We ran r²SCAN on HSE06 geometries on Mg on In's site next to Mo on In's site in bixbyite In2O3 [Ia-3] (charge +1, spin 1/2, on the In site with 6 O at a mean 2.18 Å and the In site with 6 O at a mean 2.19 Å, about C1 symmetry, nucleus: In with 6 O at 2.12 to 2.27 Å, 3.4 Å from the atom with the most spin) (remark: the isotropic part lacks core polarization) and found that its A_iso(¹¹⁵In) is 266 MHz and its anisotropic ¹¹⁵In hyperfine interaction constant b (A∥ = a + 2b) is 4.96 MHz.